Calculated properties

clean (101̄0) surface of wurtzite ZnO, F atom (in F5Mo; bonded to Mo; F-Mo 1.85 Å; one of 2 alike) of reacted MoF6 (split into F5MoO (with O from the slab, on Zn) and F (on Zn)), coverage = 0.75/nm2 | HSE06 ΔSCF on r²SCAN+rVV10 geometries (remark: not checked against measurements; other products may be lower; less sure, as electrons probably drifted into a level that the hole pulls down) | E_B(F 1s) − E_B(F 1s, F bonded to Mo in MoF₆ gas): -2.62 eV
clean bixbyite Y₂O₃(111) surface, F atom (in F5Mo; bonded to Mo; F-Mo 1.86 Å) of reacted MoF6 (split into F5Mo (on O and Y) and F (on Y)), coverage = 0.52/nm2 | HSE06 ΔSCF on r²SCAN+rVV10 geometries (remark: not checked against measurements; other products may be lower; less sure, as electrons probably drifted into a level that the hole pulls down) | E_B(F 1s) − E_B(F 1s, F bonded to Mo in MoF₆ gas): -3.37 eV